Simulation summary

diamond cubic silicon (Fd-3m), Rh interstitial defect, charge 0, spin 1/2, about C2v symmetry, nucleus: Si with 4 Si at 2.36 Å, 6.05 Å from the atom with the most spin, mean of 4 alike by HSE06 (remark: sensitive to the k-mesh; the isotropic part lacks core polarization) => A_iso(²⁹Si) -2.75 MHz, axial component b of the ²⁹Si hyperfine tensor (A∥ = a + 2b) -0.71 MHz
beta-Si3N4 (P63/m), Si on N's site next to interstitial O, charge 0, spin 1/2, on the N site with 3 Si at a mean 1.74 Å, about C1 symmetry, nucleus: Si with 4 N at 1.72 to 1.82 Å, 3.0 Å from the atom with the most spin by r²SCAN on HSE06 geometries (remark: this charge is never the stable one; the isotropic part lacks core polarization) => A_iso(²⁹Si) -20.7 MHz, axial component b of the ²⁹Si hyperfine tensor (A∥ = a + 2b) -0.70 MHz
4H-silicon carbide, C vacancy defect, 4H polytype, charge +1, spin 1/2, on the quasi-cubic site of C, about Cs symmetry, nucleus: Si with 3 C at 1.85 to 1.90 Å, with the most spin by HSE06 (remark: the isotropic part lacks core polarization) => A_iso(²⁹Si) -150 MHz, axial component b of the ²⁹Si hyperfine tensor (A∥ = a + 2b) -21.2 MHz